Simulation summary

crystal & symmetry & theory & remark & result \\
\hline
ZnHgMgTe$_3$ & P2 & PET-OMat-S (machine-learned potential) & - & highest zone-centre vibration of the computed cell 253.9 cm⁻¹ \\
InGaBAlP$_4$ & Pm & r2SCAN & - & highest zone-centre vibration of the computed cell 622.4 cm⁻¹; energy of mixing from InGa2AlP4 and InB2AlP4 in the Pm structure 17.44 meV/atom \\
Al4HfZrN4 & P2/m & BEEF-vdW & doubtful: the k-mesh, or the interpolation on it, may be too coarse & highest zone-centre vibration of the computed cell 608.2 cm⁻¹ \\
ZnHg$_2$CdTe$_2$S$_2$ & Cm & r2SCAN & - & highest zone-centre vibration of the computed cell 274.6 cm⁻¹; energy of mixing from CdHg2ZnTe4 and CdHg2ZnS4 in the Cm structure 52.48 meV/atom \\